Calculated properties

Calculations on Sc5Y2N7 [C2/m, no. 12] with DFT-PBEsol yield an atomic volume of 12 Å³/atom.
With DFT-r2SCAN, we obtain for Nb2CN [Imm2, no. 44] ((010) in-plane biaxial strain of +1.5%) an atomic volume of 12 Å³/atom.